Calculated properties

MACE-MPA-0+D3(BJ) (machine-learned potential) run on InGaSSe (P3m1), +1.2% biaxial strain in the (0001) plane finished: energy relative to the unstrained cell = 2.353 meV/atom, mean in-plane stress, positive in tension = 1.198 GPa
DFT (PBE) run on Al4NP2As (R3m) finished: lowest optical phonon at the zone centre (negative if imaginary) = 70.69 cm⁻¹
DFT (PBEsol) run on SnGe5Si2 (P3m1), ordered P3m1 structure with 20% unlike-atom pairs finished: density of states within about 0.4 eV of the Fermi level = 0.113 states/eV per atom
rigid-ion Morse (force field) run on Mg3ZnO4 (Pm-3m) finished: bulk modulus = 173 GPa
PET-MAD-S 1.6 (machine-learned potential) run on PbRe2O6 (R-3m), uniaxial [0001] strain of +2.4% finished: energy relative to the unstrained cell = 8.522 meV/atom, uniaxial stress, positive in tension = 8.874 GPa
PBE+D3(BJ) run on NbMoS4 (Pm) finished: density = 4.987 g/cm³, mean distance to the nearest neighbour = 2.416 Å, lattice constant a = 5.608 Å, lattice constant b = 3.232 Å, lattice constant c = 6.121 Å, β of the conventional cell = 107.9 °
r2SCAN meta-GGA run on LiScNi2O4 (P4/nmm) finished: magnetic moment = 0.00 μB per atom
DFT (PBEsol) run on monoclinic Ga2S3 (remark: doubtful) finished: hole mass (harmonic mean over directions) = 0.686 m_e